Calculated properties

Q: What does DFT-PBEsol give for PtCuAl4 (R-3m, rhombohedral)?
A: The mean density of states in a window of roughly ±0.2 eV centred on EF is 0.344 states/eV per atom.

Q: What does DFT-PBEsol give for Sc3CdAg2Sn3 (Amm2, orthorhombic)?
A: The ΔH_mix relative to ScAgSn (P-62m) and ScCdSn (P-62m) is -4.401 meV/atom.

Task: estimate the DFT-PBEsol result for NbCu (11-20) (P63/mmc, hexagonal) (thickness t = 4.0 Å).
Answer: surface energy γ 1.6 J m⁻²

Task: estimate the DFT-PBEsol result for NaLi2N3O6 (Imm2, orthorhombic) (remark: doubtful).
Answer: orientationally averaged effective hole mass (harmonic average) 2.885 m_0

Q: What does PET-OMat-S+D3(BJ) (machine-learned potential) give for neutral V_Cd in cubic perovskite cesium cadmium fluoride (40-atom host supercell, chemical potentials taken from the elemental phases)?
A: The formation energy E_f is 6.8 eV.

Task: estimate the DFT-r2SCAN result for In3Ga3As2P4 (Cm, monoclinic).
Answer: effective mass of electrons 0.08 m_0

Task: estimate the DFT (LDA) result for LiFe6Si2Ge2 (R3m).
Answer: mean density of states in a window of roughly ±0.4 eV centred on EF 0.765 states/eV per atom, spin polarization ratio near the Fermi energy -57.60 % and maximum site-projected spin moment 1.583 μ_B

Task: estimate the WC result for a 2D sheet of tantalum disulfide (R-3m, rhombohedral) (3-layer-thick film).
Answer: calculated electronic band gap 0.0 eV

Task: estimate the HSE06@PBE result for Li2TaNbO6 (010) (Amm2, orthorhombic) (thickness t = 13.1 Å).
Answer: EA 3.5 eV

Q: What does WC give for gallium antimonide (110) (P4/mmm, tetragonal) (thickness t = 11.6 Å) (remark: doubtful: it includes the strain energy of another functional's geometry)?
A: The surface energy γ is 0.5 J m⁻².

Task: estimate the DFT-PBE result for neutral V_Zn in Tl2ZnGeSe4 (I-42m, tetragonal) (32-atom host supercell, chemical potentials taken from the elemental phases) (remark: doubtful: it includes the strain energy of another functional's geometry).
Answer: formation energy E_f 2.5 eV

Q: What does PBE+D2 give for a 2D sheet of 3R-MoSSe (3-layer-thick film) (remark: doubtful)?
A: The E_vac − E_VBM is 5.8 eV.

Task: estimate the DFT-PBE result for Si2COS (010) (Cc, monoclinic) (thickness t = 12.3 Å).
Answer: E_vac − E_VBM 5.8 eV

Q: What does DFT-PBE give for FePtSi2 (P21, monoclinic) (remark: doubtful: it includes the strain energy of another functional's geometry)?
A: The E_f is -0.4 eV per atom.

Task: estimate the HSE06@PBE result for BeZnO2 (110) (I-42d, tetragonal) (thickness t = 6.0 Å).
Answer: E_vac − E_VBM 7.7 eV

Q: What does DFT-PBE give for Pt2CuAl (P4/mmm, tetragonal)?
A: The mean density of states in a window of roughly ±0.4 eV centred on EF is 0.223 states/eV per atom.

Q: What does rev-vdW-DF2 give for HfSn2S5Se (Cm, monoclinic) (remark: doubtful)?
A: The orientationally averaged effective hole mass (harmonic average) is 0.395 m_0.

Task: estimate the mBJ result for neutral V_O (next to 2 Hf and 1 Zr) in Hf2ZrTiO8 (Pm, monoclinic) (24-atom supercell).
Answer: calculated largest Eg near the Fermi energy 3.290 eV and calculated HOMO-LUMO gap 0.489 eV

Q: What does PBE+D3(BJ) give for Ga2CO (P3m1)?
A: The mean density of states in a window of roughly ±0.4 eV centred on EF is 0.103 states/eV per atom.

Q: What does PBE+D3(BJ) give for magnesium metasilicate ilmenite (10-11) (thickness t = 11.7 Å) (remark: doubtful: it includes the strain energy of another functional's geometry)?
A: The surface energy γ is 2.1 J m⁻².

Q: What does DFT-r2SCAN give for Zn5S2Te3 (11-20) (R3m, rhombohedral) (thickness t = 8.2 Å)?
A: The EA is 3.4 eV.

Task: estimate the rev-vdW-DF2 result for a 2D sheet of ZnPS3 (C2/m, monoclinic) (1-layer).
Answer: cleavage energy 0.3 J m⁻²

Q: What does SevenNet-0 (machine-learned potential) give for AlBN2 (11-20) (R3m, rhombohedral) (thickness t = 5.7 Å)?
A: The surface energy γ is 0.6 J m⁻².

Task: estimate the DFT-PBE result for the (110) surface of LiRuGa2 (Fm-3m) (4.3 Å film).
Answer: mean nearest-neighbour (NN) spacing 2.562 Å, film thickness measured between the outermost atomic centers 2.835 Å and smallest interatomic separation 2.488 Å